Calculated properties

Q: What does PBE give for tetragonal yttrium scandium nitride YScN<sub>2</sub> (P4/mmm) (+0.8% [110] uniaxial strain)?
A: The mean transverse strain ε<sub>trans</sub> is -0.165 %.

Q: What does PBE give for trigonal intermetallic MnFe<sub>2</sub> (P-3m1) (-1.5% (0001) biaxial strain)?
A: The V/N is 11.1 Å^3/atom.

Task: estimate the optB88-vdW result for orthorhombic intermetallic Co<sub>2</sub>Pt<sub>3</sub>PdNi<sub>2</sub> (Pmm2).
Answer: density of states within about 0.2 eV of the Fermi energy 1.463 states/eV per atom, spin polarization near the Fermi level -67.36 % and largest local spin magnetic moment μ<sub>spin</sub> 1.871 μ_B

Q: What does r²SCAN+rVV10 give for Li3AlAs2Mo2O14 (P-1) (+2.4% uniaxial strain along [001], other dimensions held)?
A: The computed VBM–CBM gap is 3.15 eV.

Q: What does r²SCAN+D3(BJ) give for orthorhombic cadmium gallium antimonide CdGa<sub>2</sub>Sb<sub>2</sub> (Cmmm)?
A: The E<sub>f</sub> is 0.20 eV per atom.

Q: What does rVV10 give for trigonal Ge<sub>2</sub>Au<sub>2</sub>Te<sub>5</sub> (P-3m1) (P-3m1 configuration, 0% heteroatomic pairs)?
A: The V/N is 27.4 Å^3/atom.

Q: What does r²SCAN0 give for cubic SnSiO<sub>4</sub> (F-43m) (at 2 gigapascals)?
A: The computed VBM–CBM gap is 6.25 eV.

Q: What does PET-MAD-S 1.6 (machine-learned potential) give for Au2PdIn (P4/mmm) (-3% biaxial strain in the (001) plane, other dimensions held)?
A: The minimum optical phonon frequency ω<sub>min</sub> at the Γ point (imaginary modes negative) is 73.34 cm-1.

Q: What does rev-vdW-DF2 give for BiSb3Se3Te3 (R3m) (at 1.5 GPa)?
A: The computed VBM–CBM gap is 0.00 eV.

Task: estimate the PET-OMAD-S (machine-learned potential) result for hexagonal intermetallic Ir<sub>2</sub>GaBi (P-6m2).
Answer: elastic stiffness coefficient c<sub>44</sub> 81.61 GPa, Poisson's ratio (Voigt–Reuss–Hill average) 0.368, polycrystalline longitudinal sound velocity 3.728 km/s, transverse sound velocity v<sub>t</sub> of the polycrystalline aggregate 1.702 km/s and θ<sub>D</sub> from the mean sound velocity 215.1 K

Measurements on Cu0.8Ni0.2 (alloy) find a band gap of 0 eV (metallic, no gap).
Task: estimate the r2SCAN result for NiCu4 (R-3m).
Answer: computed VBM–CBM gap 0.00 eV

Task: estimate the MACE-MPA-0 (machine-learned potential) result for rhombohedral Mg<sub>2</sub>SnGeO<sub>6</sub> (R3).
Answer: G<sub>VRH</sub> 96.74 GPa, Hill Young's modulus E<sub>H</sub> 244.8 GPa, elastic stiffness coefficient c<sub>11</sub> 313.7 GPa, elastic stiffness coefficient c<sub>12</sub> 116.5 GPa, elastic stiffness coefficient c<sub>13</sub> 104.9 GPa and elastic stiffness coefficient c<sub>33</sub> 286.5 GPa